Computed values

r2SCAN+rVV10 run on P-3m1 SrMg2As2(0001) on Fd-3m La2Zr2O7(110) finished: work of separation = 0.864 J/m², shortest distance across = 1.99 Å, interface dipole = 0.898 eV
r2SCAN+rVV10 run on Pnma PbCl2(100) on F-43m AlAs(100) finished: work of separation = 1.10 J/m², shortest distance across = 2.21 Å, interface dipole = -0.343 eV
r2SCAN+rVV10 run on film of Pnma Cs2S(001) on Pnma CaSnO3(010) finished: work of separation = 0.796 J/m², shortest distance across = 2.56 Å, interface dipole = -2.12 eV
r2SCAN+rVV10 run on film of P4/nmm WO3(001) on P63mc GaN(11-20) finished: work of separation = 0.647 J/m², shortest distance across = 1.97 Å, interface dipole = 0.191 eV